Calculated properties

compound  symmetry  theory  result
MgRhP  P-62m  r²SCAN  electrons per atom (filled shells, Rh 4d) 8.4; band centre from the Fermi level (filled shells, Rh 4d) -3.30 eV; electrons per atom (filled shells, P 3p) 4.2; band centre from the Fermi level (filled shells, P 3p) -4.56 eV
Cu2CdGeSe3S  Cm  r²SCAN  electrons per atom (filled shells, Cu 3d) 9.8; band centre from the valence band top (filled shells, Cu 3d) -1.90 eV; electrons per atom (filled shells, Cd 4d) 10; band centre from the valence band top (filled shells, Cd 4d) -9.01 eV; electrons per atom (filled shells, Ge 4s) 1.3; band centre from the valence band top (filled shells, Ge 4s) -10.29 eV
Sc3Au2In  P4/mmm  r²SCAN  electrons per atom (filled shells, In 5p) 2.6; band centre from the Fermi level (filled shells, In 5p) -2.62 eV
Ta3Mo13  Amm2  r²SCAN  electrons per atom (filled shells, Ta 5d) 3.9; band centre from the Fermi level (filled shells, Ta 5d) -2.50 eV; electrons per atom (filled shells, Mo 4d) 5.2; band centre from the Fermi level (filled shells, Mo 4d) -2.71 eV
Sc6Cu5Si  Cmmm  r²SCAN  electrons per atom (filled shells, Sc 3d) 1.9; band centre from the Fermi level (filled shells, Sc 3d) -2.03 eV; electrons per atom (filled shells, Cu 3d) 9.7; band centre from the Fermi level (filled shells, Cu 3d) -3.37 eV; electrons per atom (filled shells, Si 3p) 3.5; band centre from the Fermi level (filled shells, Si 3p) -2.81 eV
La7RhCl12  R-3  r²SCAN+rVV10  electrons per atom (filled shells, Cl 3p) 5.4; band centre from the valence band top (filled shells, Cl 3p) -6.08 eV
BaSn2Bi  Cm  r²SCAN+rVV10  electrons per atom (filled shells, Bi 6s) 1.9; band centre from the Fermi level (filled shells, Bi 6s) -10.75 eV; electrons per atom (filled shells, Bi 6p) 3.5; band centre from the Fermi level (filled shells, Bi 6p) -2.37 eV
La8Co3Pt  P1  r²SCAN  electrons per atom (filled shells, Pt 5d) 8.8; band centre from the Fermi level (filled shells, Pt 5d) -3.75 eV
K2AcPuSe4  P2/m  r²SCAN+rVV10  electrons per atom (filled shells, K 3p) 6.0; band centre from the valence band top (filled shells, K 3p) -13.83 eV; electrons per atom (filled shells, Ac 6d) 1.8; electrons per atom (filled shells, Ac 5f) 0.4; band centre from the valence band top (filled shells, Ac 5f) -2.59 eV; electrons per atom (filled shells, Pu 6d) 2.0
C2H4K2N8O2  P21/c  r²SCAN+rVV10  electrons per atom (filled shells, N 2p) 3.4; band centre from the valence band top (filled shells, N 2p) -3.58 eV; electrons per atom (filled shells, H 1s) 0.4; band centre from the valence band top (filled shells, H 1s) -6.37 eV
Fe7Ga  I4/mmm  r²SCAN  electrons per atom (filled shells, Fe 3d) 6.8; band centre from the Fermi level (filled shells, Fe 3d) -2.41 eV; electrons per atom (filled shells, Ga 4s) 1.3; band centre from the Fermi level (filled shells, Ga 4s) -7.62 eV; electrons per atom (filled shells, Ga 4p) 2.9; band centre from the Fermi level (filled shells, Ga 4p) -3.83 eV
Mn3F8·12H2O  P-1  r²SCAN+U+rVV10  electrons per atom (filled shells, F 2p) 5.6; band centre from the valence band top (filled shells, F 2p) -4.57 eV
Tl2Ge2Se5  C2/c  r²SCAN+rVV10  electrons per atom (filled shells, Se 4p) 4.4; band centre from the valence band top (filled shells, Se 4p) -2.28 eV
CuSnP2  I-42d  r²SCAN  electrons per atom (filled shells, Cu 3d) 9.6; band centre from the Fermi level (filled shells, Cu 3d) -3.17 eV; electrons per atom (filled shells, Sn 5s) 1.3; band centre from the Fermi level (filled shells, Sn 5s) -7.97 eV; electrons per atom (filled shells, Sn 5p) 2.2; electrons per atom (filled shells, P 3p) 3.8
Cr2Rh2N  R-3m  r²SCAN  electrons per atom (filled shells, Cr 3d) 4.7; band centre from the Fermi level (filled shells, Cr 3d) -2.75 eV; electrons per atom (filled shells, Rh 4d) 8.2; band centre from the Fermi level (filled shells, Rh 4d) -2.89 eV; electrons per atom (filled shells, N 2p) 4.1; band centre from the Fermi level (filled shells, N 2p) -5.90 eV
Ti2Ni2Cu2InGa  P-4m2  r²SCAN  electrons per atom (filled shells, Ti 3d) 3.0; band centre from the Fermi level (filled shells, Ti 3d) -2.07 eV; electrons per atom (filled shells, Ni 3d) 8.9; band centre from the Fermi level (filled shells, Ni 3d) -2.04 eV; electrons per atom (filled shells, Cu 3d) 9.7; band centre from the Fermi level (filled shells, Cu 3d) -3.61 eV
Cs3Sn2I2Cl5  I4/mmm  r²SCAN+rVV10  electrons per atom (filled shells, Cs 5p) 6.0; band centre from the valence band top (filled shells, Cs 5p) -8.75 eV; electrons per atom (filled shells, Sn 5s) 1.9; band centre from the valence band top (filled shells, Sn 5s) -5.80 eV; electrons per atom (filled shells, Sn 5p) 1.5; electrons per atom (filled shells, I 5p) 5.6
Co2O3  Pbca  r²SCAN+U  electrons per atom (filled shells, Co 3d) 7.2; band centre from the valence band top (filled shells, Co 3d) -1.98 eV; electrons per atom (filled shells, O 2p) 5.0; band centre from the valence band top (filled shells, O 2p) -3.66 eV
BaSrAuAs  F-43m  r²SCAN+rVV10  electrons per atom (filled shells, Ba 5p) 6.0; band centre from the valence band top (filled shells, Ba 5p) -13.35 eV; electrons per atom (filled shells, Au 5d) 9.9; band centre from the valence band top (filled shells, Au 5d) -3.94 eV; electrons per atom (filled shells, As 4s) 1.8; band centre from the valence band top (filled shells, As 4s) -9.38 eV
Zr3NiIr2Al3  P-62m  r²SCAN  electrons per atom (filled shells, Al 3p) 2.3; band centre from the Fermi level (filled shells, Al 3p) -3.15 eV
K2Mg[B6O7(OH)6]2·4H2O  P-1  r²SCAN  electrons per atom (filled shells, O 2p) 5.0; band centre from the valence band top (filled shells, O 2p) -3.15 eV
CsRb2ZnH5  I4/mcm  r²SCAN  electrons per atom (filled shells, H 1s) 1.6; band centre from the valence band top (filled shells, H 1s) -1.86 eV
Hf4IrPt3  Pmm2  r²SCAN  electrons per atom (filled shells, Hf 5d) 2.9; band centre from the Fermi level (filled shells, Hf 5d) -2.93 eV; electrons per atom (filled shells, Ir 5d) 8.0; band centre from the Fermi level (filled shells, Ir 5d) -3.09 eV; electrons per atom (filled shells, Pt 5d) 8.8; band centre from the Fermi level (filled shells, Pt 5d) -4.13 eV
CaCuAg  P21/c  r²SCAN  electrons per atom (filled shells, Cu 3d) 9.9; band centre from the Fermi level (filled shells, Cu 3d) -2.87 eV; electrons per atom (filled shells, Ag 4d) 9.9; band centre from the Fermi level (filled shells, Ag 4d) -5.14 eV
BaCaTc2O8  P-3m1  r²SCAN  electrons per atom (filled shells, Ba 5p) 5.9; band centre from the valence band top (filled shells, Ba 5p) -13.22 eV; electrons per atom (filled shells, Tc 4d) 4.4; band centre from the valence band top (filled shells, Tc 4d) -6.65 eV; electrons per atom (filled shells, O 2p) 4.8; band centre from the valence band top (filled shells, O 2p) -4.87 eV
Ca2YFe4SbO12  P-1  r²SCAN+U  electrons per atom (filled shells, Sb 5p) 1.0; band centre from the valence band top (filled shells, Sb 5p) -5.31 eV; electrons per atom (filled shells, O 2p) 5.2; band centre from the valence band top (filled shells, O 2p) -2.70 eV
MnRuSi  Pnma  r²SCAN  electrons per atom (filled shells, Mn 3d) 5.5; band centre from the Fermi level (filled shells, Mn 3d) -3.05 eV; electrons per atom (filled shells, Ru 4d) 7.6; band centre from the Fermi level (filled shells, Ru 4d) -2.77 eV; electrons per atom (filled shells, Si 3p) 2.9; band centre from the Fermi level (filled shells, Si 3p) -4.03 eV
C17H19ClN2Ti  P-1  r²SCAN+rVV10  electrons per atom (filled shells, N 2p) 3.7; band centre from the valence band top (filled shells, N 2p) -3.50 eV; electrons per atom (filled shells, H 1s) 0.7; band centre from the valence band top (filled shells, H 1s) -5.23 eV; electrons per atom (filled shells, Ti 3d) 2.3; band centre from the valence band top (filled shells, Ti 3d) -2.38 eV
CdZnS2  Pmn21  r²SCAN  electrons per atom (filled shells, Cd 4d) 10; band centre from the valence band top (filled shells, Cd 4d) -7.70 eV; electrons per atom (filled shells, Zn 3d) 10; band centre from the valence band top (filled shells, Zn 3d) -6.12 eV; electrons per atom (filled shells, S 3p) 5.2; band centre from the valence band top (filled shells, S 3p) -2.32 eV
Fe2(HPO3)F2  Pnma  r²SCAN+U  electrons per atom (filled shells, O 2p) 5.1; band centre from the valence band top (filled shells, O 2p) -4.76 eV; electrons per atom (filled shells, F 2p) 5.7; band centre from the valence band top (filled shells, F 2p) -5.54 eV
LaRh2Bi3  Pmc21  r²SCAN  electrons per atom (filled shells, Bi 6s) 1.8; band centre from the Fermi level (filled shells, Bi 6s) -11.04 eV; electrons per atom (filled shells, Bi 6p) 3.1; band centre from the Fermi level (filled shells, Bi 6p) -3.10 eV
Rb2MnSbF6  I4/mmm  r²SCAN+U  electrons per atom (filled shells, Sb 5p) 1.7; band centre from the valence band top (filled shells, Sb 5p) -3.20 eV; electrons per atom (filled shells, F 2p) 5.7; band centre from the valence band top (filled shells, F 2p) -5.19 eV